Simulation summary

MACE-MPA-0 (machine-learned potential) predicts that Pd3Si2 in R-3m (biaxial ε∥ = -2.4%, (0001) plane) has a strain energy per atom of 7.068 meV per atom and a mean in-plane stress σ∥ (positive = tensile) of -3.303 GPa.
B3LYP predicts that Sc2AsPSe8 in P1 (remark: doubtful) has a calculated VBM–CBM gap of 1.23 eV.